Calculated properties

compound; space group; case; theory; d_max from I to its first coordination shell [Å]; volumetric strain [%]
indium(I) iodide; Cmcm, orthorhombic; P = 1 GPa; DFT-PBEsol; 3.345; -4.135